rev-vdW-DF2 run on ordered MnPS1.5Se1.5 (space group R3), ε_biax = +3% in the (0001) plane finished: calculated smallest direct gap = 1.061 eV
PET-OMat-S (machine-learned potential) run on w-boron nitride, ε_biax = +2% in the (11-20) plane finished: energy relative to the unstrained cell = 13.91 meV/atom, mean in-plane stress, positive in tension = 18.01 GPa
DFT (r2SCAN) run on ordered Mg0.5Zn0.5Ni (space group Fm-3m) finished: volume = 12 Å³ per atom
PET-OMat-S (machine-learned potential) run on hcp rhodium (space group P63/mmc), under uniaxial strain of +2.4% in the [11-20] direction, other dimensions fixed finished: lowest optical phonon at the zone centre (negative if imaginary) = 133.2 cm⁻¹